Computed values

Task: estimate the LDA result for MgSn3O4 (space group I4mm) (+2.4% shear strain between [110] and [001]).
Answer: computed band gap 1.0 eV

Q: What does HSE06 give for OsRuRh$_8$ (space group P2/m) (-2% biaxial strain in the (100) plane)?
A: The computed band gap is 0.0 eV.